Simulation summary

DFT (PBEsol) predicts that Ag₄AuBa₅ (P4/mmm, No. 123) (remark: without LO-TO splitting) has a highest zone-center phonon of 97 cm⁻¹.